Calculated properties

1. a-Ga2O3, O atom (bonded to 3 Ga; 2.95 Å from the defect) at interstitial H (charge +1; as a hydroxyl; nearest metals Ga at 2.4 Å, Ga at 2.4 Å, Ga at 2.6 Å, Ga at 2.7 Å and Ga at 3.4 Å): HSE06 on r²SCAN geometries (remark: such values missed their lab check; a learned potential made the glass) quadrupole coupling C_Q of ¹⁷O 6.43 MHz
2. Si3N4/GaN (polar faces), N atom (bonded to 4 Ga at 1.88 to 2.03 Å; 2.9 Å from the defect's centre; 3.2 Å into the GaN from the interface at the N face (000-1) of GaN) at interstitial H (charge +1; 5.2 Å into the GaN from the interface at the N face (000-1) of GaN) in a stack: PBEsol ΔSCF on HSE06 geometries (remark: atoms' shifts narrowly missed their lab check; one small model of the interface) core-level N 1s binding-energy shift (relative to the same atom without the defect) 0.63 eV, initial-state part of the N 1s shift (relative to the same atom without the defect) 0.66 eV, final-state (screening) part of the N 1s shift (relative to the same atom without the defect) -0.03 eV
3. 4H-SiC (P63mc), Sc on Si's site next to interstitial C, in its lowest form at each charge: DD-r²SCAN (remark: not checked against measurements) lowest principal value of the elastic dipole (positive if it expands the crystal) (charge -1, Fermi level at the valence band top) 17.0 eV, middle principal value of the elastic dipole (positive if it expands the crystal) (charge -1, Fermi level at the valence band top) 26.3 eV, highest principal value of the elastic dipole (positive if it expands the crystal) (charge -1, Fermi level at the valence band top) 44.0 eV
4. Ir(cod)* + O* ⟶ Ir(cyclo[CH2CH2CHCHCH2CHCHCH])* + OH* over iridium(100), cod: 1,5-cyclooctadiene: rev-vdW-DF2 (remark: this method missed its lab check) activation barrier from the separately adsorbed reactants 1.08 eV